PET-OMAD-S (machine-learned potential) gives Ga4Si2TeSe (space group I-4, No. 82) an average volume per atom of 24.1 Å³/atom.
MACE-MPA-0 (machine-learned potential) predicts that Ba2SrO3 (space group Fddd, No. 70) has a Voigt–Reuss–Hill shear modulus of 39.67 GPa, an E_Hill of 99.72 GPa and a Poisson's ratio νH in the Hill approximation of 0.257.
HSE06+D3(BJ) predicts that an ultrathin sheet of Sb2S2Te (space group R3m, No. 160) (number of layers: 2) (remark: doubtful) has a valence band maximum below the vacuum level of 4.49 eV.
r²SCAN+D3(BJ) predicts that an ultrathin sheet of NbTeSeI2 (space group C2/m, No. 12) (1L) has a valence band maximum below the vacuum level of 5.11 eV.
r²SCAN+rVV10 predicts that an ultrathin sheet of Mn2NiO8 (space group P-3, No. 147) (number of layers: 3) has a mean nearest-neighbour (NN) spacing of 1.628 Å, an out-of-plane distance between the outermost atoms of 20.11 Å and an average interlayer distance d of 6.801 Å.
r²SCAN+rVV10 predicts that MnBiO4 (space group I41/amd, No. 141) has a largest local magnetic moment (spin contribution) of 1.609 Bohr magnetons.
PET-MAD-S 1.6 (machine-learned potential) gives the (110) surface plane of BeZnSe2 (space group Pmn21, No. 31) (10.2 Å thick) a surface formation energy of 0.92 J m⁻².
MACE-MPA-0+D3(BJ) (machine-learned potential) gives a neutral O_{i} center in LaPO4 (space group P6222, No. 180) (supercell size: 36 atoms, reference: pure elements) a defect formation energy of 1.43 eV.
PBEsol predicts that the (11-20) surface plane of AlNbC2 (space group R-3m, No. 166) (7.8 Å thick) has a work function Φ of 4.68 eV.
r²SCAN predicts that a neutral V_{Sn} center (site 1 of 3) in Sn5HgSe6 (space group C2/m, No. 12) (supercell size: 36 atoms, reference: pure elements) has a defect formation energy of 0.31 eV.
HSE06 predicts that a Re_{W} center in W4Mo5 (space group I4/mmm, No. 139) (substituted fraction x = 1/12) has a D(E) averaged from about 0.4 eV below to about 0.4 eV above EF of 0.450 states/eV per atom.
r²SCAN+rVV10 predicts that the (010) surface plane of ScInAl2N4 (space group C2/m, No. 12) (4.6 Å thick) has a surface formation energy of 2.96 J m⁻².